LaLi<sub>2</sub>Al<sub>3</sub> in P6/mmm
functional: MACE-MPA-0 (machine-learned potential)
formation energy: -0.31 eV/atom

MgY<sub>2</sub>GeO<sub>6</sub> in P4/mmm
functional: revPBE
computed smallest direct gap: 3.036 eV

Al<sub>4</sub>GaN<sub>5</sub> in R3m
functional: DFT (PBEsol)
mean electron effective mass: 0.38 m_e

MgCdZn<sub>3</sub>Se<sub>5</sub> in R3m
functional: MACE-MPA-0+D3(BJ) (machine-learned potential)
formation energy: -0.76 eV/atom

Nb<sub>2</sub>Mo in Fmmm
functional: PET-OMAD-S (machine-learned potential)
shear modulus (Hill average): 44.16 GPa
Young's modulus (Hill average): 122.4 GPa
Poisson's ratio (Hill average): 0.386
longitudinal speed of sound in a polycrystal: 5.048 km/s
transverse speed of sound in a polycrystal: 2.177 km/s
elastic Debye temperature: 286.2 K

Sn<sub>2</sub>Pb<sub>5</sub>Si in R3m
functional: DFT (r2SCAN)
density of states within about 0.2 eV of the Fermi level: 0.201 states/eV per atom

galaxite (MnAl<sub>2</sub>O<sub>4</sub>)
functional: DFT (PBEsol)
lattice constant a: 8.184 Å
density: 4.190 g/cm³
mean distance to the nearest neighbour: 1.936 Å
experiment: a = 8.241 Å (spinel), density 4.03 g/cm³ (galaxite)

CdHg<sub>2</sub>ZnTe<sub>4</sub> in Pmm2, under uniaxial strain of +2.4% in the [001] direction
functional: rev-vdW-DF2
energy relative to the unstrained cell: 1.307 meV/atom
uniaxial stress, positive in tension: 0.556 GPa

fluorite-type NiSi<sub>2</sub>, +2% (111) biaxial strain
functional: GFN1-xTB (tight binding)
lowest optical phonon at the zone centre (negative if imaginary): 155.6 cm⁻¹

InGa<sub>2</sub>As<sub>2</sub>Sb in P3m1, under uniaxial strain of +2.4% in the [1-100] direction
functional: PBE+D3(BJ)
volume: 27.7 Å³/atom

Re<sub>2</sub>SSe<sub>3</sub>, two-dimensional structure
functional: DFT (PBEsol)
density of states within about 0.2 eV of the Fermi level: 0.231 states/eV per atom

RhCo in P-6m2, +1% (11-20) biaxial strain
functional: rVV10
density of states at the Fermi level: 1.109 states/eV per atom
mean Fermi velocity: 3.580 10⁵ m/s
spin polarisation near the Fermi level: -30.25 %
largest spin moment on one atom: 1.940 μB
energy relative to the unstrained cell: 3.066 meV/atom
mean in-plane stress, positive in tension: 3.991 GPa